hybrid DFT (HSE06) run on Na2PtS2 (space group Immm) finished: E_f = -1.00 eV/atom
r2SCAN+D3(BJ) run on Rb3Ag3Sb2 (space group R-3m) finished: E_f = -0.40 eV/atom
r2SCAN+SOC run on Li6AsBi (space group P-6m2) finished: E_f = -0.68 eV/atom
PET-OMat-S (machine-learned potential) run on MgNb2Ru3 (space group P4/mmm) finished: E_f = -0.28 eV/atom
DFT (r2SCAN) run on Au6Sn2Bi3Sb (space group Amm2) finished: E_f = -0.01 eV/atom
PET-OMAD-S (machine-learned potential) run on CaYSbS (space group R3m) finished: E_f = -1.60 eV/atom
vdW-DF-cx run on La2CdSi2 (space group Immm) finished: E_f = -0.60 eV/atom
rev-vdW-DF2 run on Mg2YAg (space group F-43m) finished: E_f = -0.19 eV/atom
hybrid DFT (HSE06) run on Co2IrSi3 (space group P4/mmm) finished: E_f = -0.23 eV/atom
MS-B86bl run on Rb2InBiI6 (space group R-3) finished: E_f = -0.92 eV/atom
SG4 run on Rb2Cd2H4ClF (space group I4/mmm) finished: E_f = -0.58 eV/atom
DFT (PBEsol) run on Ag6P2O6SeS (space group R3) finished: E_f = -0.33 eV/atom
optPBE-vdW run on GeBi4STe6 (space group P-3m1) finished: E_f = -0.25 eV/atom
hybrid DFT (HSE06) run on Ga3AlAsP3 (space group Pmm2) finished: E_f = -0.54 eV/atom
hybrid DFT (HSE06) run on HfGe2 (space group Fddd) finished: E_f = -0.48 eV/atom
vdW-DF run on NiAl2 (space group Fm-3m) finished: E_f = -0.49 eV/atom
optB88-vdW run on In4GaAs4Sb (space group R3m) (remark: doubtful: it includes the strain energy of another functional's geometry) finished: E_f = -0.17 eV/atom
vdW-DF3-opt1 run on Au2GeS3 (space group Cc) finished: E_f = -0.13 eV/atom
MACE-MPA-0 (machine-learned potential) run on BaCuSnSb (space group Cmcm) finished: E_f = -0.51 eV/atom
vdW-DF2 run on Cu6SnWSe4S4 (space group Imm2) finished: E_f = -0.42 eV/atom
DFT (r2SCAN) run on Cu3WAs2 (space group P-4m2) finished: E_f = 0.11 eV/atom
DFT (r2SCAN) run on In2GaAl2As5 (space group I-4m2) finished: E_f = -0.48 eV/atom
r2SCAN+D3(BJ) run on InGa5AlAs7 (space group R3m) (remark: doubtful: it includes the strain energy of another functional's geometry) finished: E_f = -0.44 eV/atom
DFT (r2SCAN) run on CaIrGa3 (space group I4mm) finished: E_f = -0.56 eV/atom